Computed values

A surface Cu atom (bonded to 9 Cu, and to N of the adsorbate; 0.1 Å above the adsorbate-free surface's top heavy atom) beside intact adsorbed aniline on bare Cu(111) (coverage 1.14 per nm²) was studied in r2SCAN+rVV10, where its shortest Cu-Cu bond distance equals 2.51 Å, its longest Cu–Cu bond equals 2.58 Å and its length of the Cu-N bond to the adsorbed species equals 2.21 Å.